{"compound": "Ga3B2SbN3As3", "space_group": "P31m", "system": "at 4.5 GPa", "method": "DFT (PBEsol)", "theoretical band gap Eg [eV]": 0.00}
{"compound": "SnCdMg2O4", "space_group": "Imm2", "method": "hybrid DFT (HSE06)", "theoretical band gap Eg [eV]": 1.59}